Calculated properties

Li2BeNb2O5 (space group R3m)
functional: r²SCAN
r2SCAN high-frequency relative permittivity: 7.20

W4Ir4In3Ga intermetallic (space group P-43m)
functional: GGA-PBEsol
modulus of elasticity in shear: 72 GPa
tensile modulus: 194 GPa

Ti3O3N2 (space group Cmcm)
functional: a search for hops corrected in HSE06 (with a learned potential, which alone relaxed some or all structures)
HSE06 diffusion barrier for interstitial copper along the most favourable path: 0.41 eV

Rb2SrB3CN2 (space group C2)
functional: r2SCAN+rVV10
calculated density: 2.33 g/cm³
decomposition energy (negative if stable): 69 meV per atom
crystal binding energy relative to isolated atoms: 5.13 eV atom⁻¹
DOS at EF: 0.29 per eV per atom